Calculated properties

According to ωB97M-V//ωB97X-D3(BJ), the electron-impact fragmentation of TeO$_2$(OH)$_2$ gas into the cation TeO(OH)$_2$⁺ and the atomic anion O⁻ (remark: not checked against measurements; unsure, as CCSD(T) disagrees) has a thermochemical onset at 0 K of 10.52 eV.
At the rev-vdW-DF2//r2SCAN+rVV10 level, the reconstructed clean β-Si$_3$N$_4$(0001) surface after replacement of 1.3 N atoms per nm² with 3 F each (lateral cell area of 1.50 nm²) (remark: a rebuilt layer, which a real surface needn't reach) shows a vacuum-level shift ΔE$_{vac}$ from the unmodified surface, with the slab-interior potential as reference of 0.49 eV.